{"compound": "orthorhombic ZnF2", "space_group": "Pbcn, orthorhombic", "system": "temperature: 300, grain: 20", "method": "Boltzmann equation in PET-MAD, on a structure that the potential relaxed and DFT didn't", "mean LTC in 20 nm grains at 300 K from Boltzmann transport calculations using a machine-learned force field [W m⁻¹ K⁻¹]": 3.14}
{"compound": "cubic ScY3O6", "space_group": "Ia-3, cubic", "system": "temperature: 300, grain: 20", "method": "Boltzmann equation in PET-MAD, on a structure that the potential relaxed and DFT didn't", "mean LTC in 20 nm grains at 300 K from Boltzmann transport calculations using a machine-learned force field [W m⁻¹ K⁻¹]": 3.08}
{"compound": "monoclinic AlCa3N3", "space_group": "P2_1/c, monoclinic", "system": "temperature: 300, grain: 20", "method": "Boltzmann equation in PET-MAD, on a structure that the potential relaxed and DFT didn't", "mean LTC in 20 nm grains at 300 K from Boltzmann transport calculations using a machine-learned force field [W m⁻¹ K⁻¹]": 2.03}
{"compound": "monoclinic Ti3Ca2O8", "space_group": "C2/m, monoclinic", "system": "temperature: 300, grain: 20", "method": "Boltzmann equation in PET-MAD, on a structure that the potential relaxed and DFT didn't", "mean LTC in 20 nm grains at 300 K from Boltzmann transport calculations using a machine-learned force field [W m⁻¹ K⁻¹]": 2.37}
{"compound": "orthorhombic ZrBaTe3", "space_group": "Pnma, orthorhombic", "system": "temperature: 300, grain: 20", "method": "Boltzmann equation in PET-OMAD, on a structure that the potential relaxed and DFT didn't", "mean LTC in 20 nm grains at 300 K from Boltzmann transport calculations using a machine-learned force field [W m⁻¹ K⁻¹]": 0.768}
{"compound": "tetragonal ZnLaAsO", "space_group": "P4/nmm, tetragonal", "system": "temperature: 300, grain: 20", "method": "Boltzmann equation in PET-MAD, on a structure that the potential relaxed and DFT didn't", "mean LTC in 20 nm grains at 300 K from Boltzmann transport calculations using a machine-learned force field [W m⁻¹ K⁻¹]": 2.82}
{"compound": "AlP", "space_group": "F-43m", "system": "temperature: 300, grain: 20", "method": "Boltzmann equation in PET-MAD, on a structure that the potential relaxed and DFT didn't", "mean LTC in 20 nm grains at 300 K from Boltzmann transport calculations using a machine-learned force field [W m⁻¹ K⁻¹]": 14.85}
{"compound": "orthorhombic Y2EuO4", "space_group": "Pnma, orthorhombic", "system": "temperature: 300, grain: 20", "method": "Boltzmann equation in PET-OMat, on a structure that the potential relaxed and DFT didn't", "mean LTC in 20 nm grains at 300 K from Boltzmann transport calculations using a machine-learned force field [W m⁻¹ K⁻¹]": 1.89}
{"compound": "monoclinic BiO2", "space_group": "C2/c, monoclinic", "system": "temperature: 300, grain: 20", "method": "Boltzmann equation in PET-MAD, on a structure that the potential relaxed and DFT didn't", "mean LTC in 20 nm grains at 300 K from Boltzmann transport calculations using a machine-learned force field [W m⁻¹ K⁻¹]": 2.38}
{"compound": "trigonal GaSiO3", "space_group": "P-31m, trigonal", "system": "temperature: 300, grain: 20", "method": "Boltzmann equation in PET-MAD, on a structure that the potential relaxed and DFT didn't", "mean LTC in 20 nm grains at 300 K from Boltzmann transport calculations using a machine-learned force field [W m⁻¹ K⁻¹]": 6.07}
{"compound": "SrZn2P2", "space_group": "P-3m1", "system": "temperature: 300, grain: 20", "method": "Boltzmann equation in PET-MAD, on a structure that the potential relaxed and DFT didn't", "mean LTC in 20 nm grains at 300 K from Boltzmann transport calculations using a machine-learned force field [W m⁻¹ K⁻¹]": 3.02}
{"compound": "Ga2SiTe", "space_group": "I-42d", "system": "temperature: 300, grain: 20", "method": "Boltzmann equation in PET-MAD, on a structure that the potential relaxed and DFT didn't", "mean LTC in 20 nm grains at 300 K from Boltzmann transport calculations using a machine-learned force field [W m⁻¹ K⁻¹]": 2.65}
{"compound": "Al4GeO8", "space_group": "C2/m", "system": "temperature: 300, grain: 20", "method": "Boltzmann equation in PET-MAD, on a structure that the potential relaxed and DFT didn't", "mean LTC in 20 nm grains at 300 K from Boltzmann transport calculations using a machine-learned force field [W m⁻¹ K⁻¹]": 9.55}
{"compound": "defect chalcopyrite Al2ZnTe4", "system": "temperature: 300, grain: 20", "method": "Boltzmann equation in PET-MAD, on a structure that the potential relaxed and DFT didn't", "mean LTC in 20 nm grains at 300 K from Boltzmann transport calculations using a machine-learned force field [W m⁻¹ K⁻¹]": 1.64}
{"compound": "Lu3AlO6", "space_group": "R-3", "system": "temperature: 300, grain: 20", "method": "Boltzmann equation in PET-MAD, on a structure that the potential relaxed and DFT didn't", "mean LTC in 20 nm grains at 300 K from Boltzmann transport calculations using a machine-learned force field [W m⁻¹ K⁻¹]": 2.76}
{"compound": "triclinic Ga4Ni3P6O24", "space_group": "P-1, triclinic", "system": "temperature: 300, grain: 20", "method": "Boltzmann equation in PET-OMat, on a structure that the potential relaxed and DFT didn't", "mean LTC in 20 nm grains at 300 K from Boltzmann transport calculations using a machine-learned force field [W m⁻¹ K⁻¹]": 1.35}